Computed values

With CCSD(T)//ωB97X-D3(BJ), we obtain for gaseous MoMe(CO)2 (name: dicarbonyl(methyl)molybdenum) (remark: not checked against measurements) a vertical ionisation energy (VIE) of 7.54 eV, an adiabatic ionisation potential (AIP) of 7.25 eV and an EA_v of 1.42 eV. With ωB97M-V//ωB97X-D3(BJ), we obtain for gaseous SnO(OH) (name: hydroxooxotin) (remark: not checked against measurements) a vertical ionisation energy (VIE) of 10.21 eV, an AIE (cation rearranges) of 8.75 eV, an EA_v of 2.40 eV, an adiabatic electron affinity EA_ad of 2.72 eV and a first VDE of the corresponding monoanion of 2.98 eV. With PBE0-D3(BJ)//ωB97X-D3(BJ), we obtain for gaseous MoCp2F (name: bis(cyclopentadienyl)fluoromolybdenum) (remark: not checked against measurements) a vertical ionisation energy (VIE) of 6.19 eV, an adiabatic ionisation potential (AIP) of 6.08 eV, an EA_v of 0.34 eV, an adiabatic electron affinity EA_ad of 0.76 eV and a first VDE of the corresponding monoanion of 1.03 eV. Calculations on gaseous IrMe3 (name: trimethyliridium) with CCSD(T)//ωB97X-D3(BJ) (remark: not checked against measurements) yield a vertical ionisation energy (VIE) of 7.64 eV, an adiabatic ionisation potential (AIP) of 7.60 eV, an adiabatic electron affinity EA_ad of 0.57 eV and a first VDE of the corresponding monoanion of 1.67 eV. With r2SCAN-D4//ωB97X-D3(BJ), we obtain for gaseous AlH3(AsH3) (name: (arsine)trihydridoaluminium) (remark: not checked against measurements) a vertical ionisation energy (VIE) of 9.93 eV, an adiabatic ionisation potential (AIP) of 8.92 eV, an adiabatic electron affinity (anion is a weakly bound complex of fragments) of 0.76 eV and a vertical electron detachment energy of the weakly bound anionic fragment complex of 2.86 eV. Calculations on gaseous ReCl (name: rhenium monochloride) with ωB97M-V//ωB97X-D3(BJ) (remark: not checked against measurements; includes a large, rough spin-orbit shift; a ground state's spin is unsure) yield a vertical ionisation energy (VIE) of 8.15 eV, an adiabatic ionisation potential (AIP) of 8.14 eV, an EA_v of 1.26 eV and an adiabatic electron affinity EA_ad of 1.55 eV. Calculations on gaseous Nb(NEt2)2 (name: bis(diethylamido)niobium) with B2GP-PLYP-D3(BJ)//ωB97X-D3(BJ) (remark: not checked against measurements) yield a vertical ionisation energy (VIE) of 5.74 eV and an AIE (cation rearranges) of 5.36 eV. With PBE0-D3(BJ)//ωB97X-D3(BJ), we obtain for gaseous LuF (name: lutetium monofluoride) (remark: not checked against measurements) a vertical ionisation energy (VIE) of 7.09 eV and an adiabatic ionisation potential (AIP) of 7.04 eV. With ωB97M-V//ωB97X-D3(BJ), we obtain for gaseous MgCl(NEt2) (name: chloro(diethylamido)magnesium) (remark: not checked against measurements) a vertical ionisation energy (VIE) of 7.66 eV, an adiabatic ionisation potential (AIP) of 7.40 eV, an adiabatic electron affinity EA_ad of 0.44 eV and a first VDE of the corresponding monoanion of 1.37 eV. Calculations on gaseous WCp(CO)2 (name: dicarbonyl(cyclopentadienyl)tungsten) with ωB97M-V//ωB97X-D3(BJ) (remark: not checked against measurements; a ground state's spin is unsure) yield a vertical ionisation energy (VIE) of 7.19 eV, an adiabatic ionisation potential (AIP) of 6.81 eV, an EA_v of 1.29 eV, an adiabatic electron affinity EA_ad of 1.47 eV and a first VDE of the corresponding monoanion of 1.66 eV. Calculations on gaseous MoBr4 (name: molybdenum tetrabromide) with ωB97M-V//ωB97X-D3(BJ) (remark: not checked against measurements; unsure, as CCSD(T) disagrees) yield a vertical ionisation energy (VIE) of 8.76 eV. With CCSD(T)//ωB97X-D3(BJ), we obtain for gaseous YCl2I (name: dichloroiodoyttrium) (remark: not checked against measurements) a vertical ionisation energy (VIE) of 9.94 eV, an adiabatic ionisation potential (AIP) of 9.58 eV and an adiabatic electron affinity EA_ad of 1.66 eV.